| compound | symmetry | theory | result |
|---|---|---|---|
| Al$_{2}$NbO$_{5}$ | #2 | r²SCAN | D$_{calc}$ 4.77 g cm⁻³; formation energy ΔE$_{cp}$ relative to the most competing phases 124 meV per atom; cohesive energy of the solid 6.47 eV per atom |
| NaSbO$_{3}$ | #46 | a fit to the RPA's screening (on r2SCAN's bands) | screening wave vector 1.22 Å⁻¹ |
| ZrSi$_{3}$ | #51 | r²SCAN | calculated energy band gap 0.0 eV |
| ZnTaN$_{2}$ | #59 | r²SCAN | atomic volume 15 Å³/atom |
| orthorhombic Ca2O7RuSb | Imma, #74 | r²SCAN | largest altermagnetic band splitting 0.39 eV; avg. altermagnetic splitting ΔE$_{avg}$ 0.057 eV; energy of the lowest non-altermagnetic order relative to the lowest altermagnetic order 0.2 meV per magnetic atom |
| Si$_{2}$S$_{5}$ | #63 | r2SCAN+rVV10 | D$_{calc}$ 2.01 g cm⁻³; formation energy ΔE$_{cp}$ relative to the most competing phases 112 meV per atom; cohesive energy of the solid 4.11 eV per atom |
| Hf$_{3}$SiC$_{2}$ | #194 | r²SCAN | atomic volume 15 Å³/atom |
| SrCoN | #63 | r²SCAN | atomic volume 19 Å³/atom |